Computed values

crystal  space group  system  method  remark  average electron effective mass [m_0]
rock salt calcium selenide  -  +1.5% [110] uniaxial strain  DFT (PBEsol)  doubtful  0.38
antifluorite potassium hexachlorostannate  -  -  TPSS  -  0.59
cubic Cs$_{3}$YBr$_{6}$  Fm$\bar{3}$m  pressurized to 3 GPa  DFT (LDA)  doubtful: the result may have an error that comes from the set-up or the analysis  0.55
ZnSn$_{3}$O$_{4}$  -  two-dimensional (2D) nanosheet  PBEsol+U  -  0.72
trigonal YYbAl$_{2}$O$_{6}$  P$\bar{3}$m1  -  DFT (PBEsol)  -  0.39
h-boron nitride  -  (0001) biaxial strain, ε = +2.4%  vdW-DF-cx  -  0.43
monoclinic Ba$_{2}$LaAg$_{5}$S$_{6}$  C2/m  (001) biaxial strain, ε = +1.2%  DFT (PBEsol)  -  0.55
Al2GeSiO7  Cm  -  DFT (r2SCAN)  -  0.46
monoclinic MgZnAs$_{2}$O$_{7}$  C2  -  DFT (PBEsol)  -  0.34
trigonal Sc$_{3}$C$_{2}$Cl  P$\bar{3}$m1  -  DFT (PBEsol)  -  0.31
rhombohedral boron oxide  R$\bar{3}$c  (0001) biaxial strain, ε = +3%  rev-vdW-DF2  -  0.62
orthorhombic Ba$_{3}$ZrSn$_{2}$O$_{9}$  Cmmm  (001) biaxial strain, ε = -2.25%  DFT (PBE)  -  0.31
ilmenite-type cadmium metastannate  -  +1.5% [0001] uniaxial strain  DFT (LDA)  -  0.18
trigonal PbSiCl$_{6}$  P312  strained +2.25% in shear between [11$\bar{2}$0] and [0001]  DFT (r2SCAN)  -  1.33
Hf3Zr3N4O6  Cm  +2.25% shear strain between [001] and [100]  DFT (PBE)  -  1.07
Cs4ZnCl6  Im-3m  -  DFT (LDA)  -  0.48
gamma-lithium phosphate  -  -  DFT (LDA)  -  0.63
Pb2ZrTiO6  Amm2  -1.5% biaxial strain in the (001) plane  DFT (PBE)  doubtful  0.34
orthorhombic Au$_{3}$PS$_{4}$  Pmn2$_{1}$  same cell size and shape as Ag$_{3}$PS$_{4}$  LAK  -  0.48
monoclinic zinc metastannate  C2/m  -  DFT (LDA)  -  0.21
tetragonal Cu$_{2}$InAlTe$_{4}$  I$\bar{4}$  -  PBE+D3  -  0.05
tetragonal BaSrZr$_{2}$O$_{6}$  P4/mmm  -  DFT (PBEsol)  -  0.49
Sc$_{2}$Ge$_{2}$Se$_{5}$  -  two-dimensional (2D) nanosheet  DFT (LDA)  -  0.17
Ga3PAs2  P3m1  -  AM05  -  0.05
rhombohedral lithium tetrafluoroaluminate  R$\bar{3}$m  -  DFT (PBE)  -  0.58
hexagonal Sc$_{2}$GaAlO$_{6}$  P$\bar{6}$m2  (0001) biaxial strain, ε = -1%  DFT (LDA)  -  0.59
tetragonal Sr$_{2}$PbTiO$_{6}$  P4mm  -  rSCAN  -  0.31
tetragonal Mg$_{2}$SnSiN$_{4}$  I$\bar{4}$  -  TPSS  -  0.25
K2Zn6O7  P42/mnm  +1.5% biaxial strain in the (100) plane, other dimensions held  DFT (r2SCAN)  -  0.26
trigonal GaAlN$_{2}$  P3m1  (0001) biaxial strain, ε = -1.5%  DFT (r2SCAN)  -  0.26
trigonal ScInGa$_{2}$O$_{6}$  P$\bar{3}$m1  -  DFT (PBEsol)  -  0.29
monoclinic GeSiO$_{4}$  C2/m  pressurized to 3 GPa  DFT (PBEsol)  -  0.37